δ-Pd<sub>2</sub>Al<sub>3</sub> (space group P-3m1) | r2SCAN | crystallographic density D<sub>x</sub> 6.139 g/cc | ⟨d<sub>NN</sub>⟩ 2.536 Å | length of lattice vector a 4.211 Å | unit cell dimension c 5.175 Å | mean distance between the Al site and its first-shell neighbors 2.750 Å [experimental value: density = 6.132 g/cm³ (X-ray), a = 4.227, c = 5.167 Å (δ)]
PbSn<sub>3</sub>TeSe<sub>3</sub> (space group Amm2) | r2SCAN | crystallographic density D<sub>x</sub> 6.493 g/cc | length of lattice vector a 4.322 Å | lattice constant b 12.31 Å | unit cell dimension c 8.916 Å | average distance between Te and its 6 nearest neighbours 3.174 Å | average distance between Se and its 6 nearest neighbours 3.081 Å
ordered Mg<sub>0.5</sub>Zn<sub>0.5</sub>O (space group Pmc2<sub>1</sub>) | r2SCAN | crystallographic density D<sub>x</sub> 4.279 g/cc | ⟨d<sub>NN</sub>⟩ 1.965 Å | length of lattice vector a 3.265 Å | lattice constant b 5.614 Å | unit cell dimension c 5.153 Å | average distance from the O site to its 4 nearest neighbors 1.973 Å
Cd2Mg3ZnTe6 (space group P1) | PBEsol | crystallographic density D<sub>x</sub> 4.784 g/cc | ⟨d<sub>NN</sub>⟩ 2.722 Å | length of lattice vector a 7.823 Å | lattice constant b 7.825 Å | unit cell dimension c 7.827 Å | average distance between Zn and its 4 nearest neighbours 2.648 Å
BeCu<sub>2</sub>Br<sub>4</sub> (space group I-42m) | r2SCAN | crystallographic density D<sub>x</sub> 4.540 g/cc | ⟨d<sub>NN</sub>⟩ 2.269 Å | length of lattice vector a 5.669 Å | unit cell dimension c 10.37 Å | average distance between Br and its 3 nearest neighbours 2.364 Å
Ba<sub>2</sub>Sr<sub>4</sub>ZrO<sub>8</sub> (space group I4/mmm) | r2SCAN | crystallographic density D<sub>x</sub> 5.005 g/cc | ⟨d<sub>NN</sub>⟩ 2.386 Å | length of lattice vector a 7.334 Å | unit cell dimension c 10.42 Å | average distance between Sr and its 6 nearest neighbours 2.621 Å | average distance between Ba and its 6 nearest neighbours 2.624 Å
Na<sub>2</sub>YAgBr<sub>6</sub> (space group R3) | PBEsol | crystallographic density D<sub>x</sub> 3.895 g/cc | ⟨d<sub>NN</sub>⟩ 2.815 Å | length of lattice vector a 7.082 Å | unit cell dimension c 21.26 Å | average nearest-neighbor distance for bromine atoms 2.785 Å
LiZr<sub>3</sub> (space group Cmcm) | PBEsol | crystallographic density D<sub>x</sub> 5.556 g/cc | ⟨d<sub>NN</sub>⟩ 3.019 Å | length of lattice vector a 6.461 Å | lattice constant b 10.44 Å | unit cell dimension c 4.976 Å | average distance from the Li site to its 12 nearest neighbors 3.112 Å